Calculated properties

Task: estimate the r2SCAN result for a Ga atom (bonded to 5 O; 2.56 Å from the defect) at interstitial H (charge +1; as a hydroxyl; nearest metals Ga at 2.6 Å, In at 2.6 Å, Zn at 2.6 Å, Zn at 2.9 Å and Ga at 3.2 Å) in amorphous InGaZnO4 (a-InGaZnO4) (remark: not checked against measurements; a learned potential made the glass; includes a lasting rearrangement of the glass; without the cell's charged background, about 0.2 eV higher per unit of positive charge; with the core hole its sign may differ).
Answer: initial-state Ga 1s binding-energy shift (relative to its element's mean in the defect-free film) 0.20 eV and initial-state Ga 1s binding-energy shift (relative to the same atom without the defect) -0.11 eV